Simulation summary

Task: estimate the r2SCAN result for Hg2ZnF6 (space group Cmce).
Answer: mean atomic volume 12.3 Å^3/atom

Task: estimate the r2SCAN result for Ge3MoN3 (space group P4/nmm).
Answer: mean atomic volume 16.2 Å^3/atom

Task: estimate the r2SCAN+U result for IrVO3 (space group P-31m).
Answer: mean atomic volume 10.4 Å^3/atom

Q: What does r2SCAN+U give for Fe3Mo2O9 (space group P21)?
A: The mean atomic volume is 12.1 Å^3/atom.

Q: What does r2SCAN+rVV10 give for SrPbSn (space group P2/m)?
A: The mean atomic volume is 33.4 Å^3/atom.

Q: What does r2SCAN+rVV10 give for Ti3S4F (space group P1)?
A: The mean atomic volume is 16.9 Å^3/atom.

Task: estimate the r2SCAN+U result for Cs2NiFeO4 (space group C2).
Answer: mean atomic volume 18.1 Å^3/atom

Q: What does r2SCAN+U give for La4NiMn3O12 (space group P-1)?
A: The mean atomic volume is 11.9 Å^3/atom.